r2SCAN meta-GGA gives monoclinic CuAgP4 in P2_1 (temperature: 600, carriers: holes, doping: 19) a longitudinal elastic constant supplied to AMSET of 137 GPa.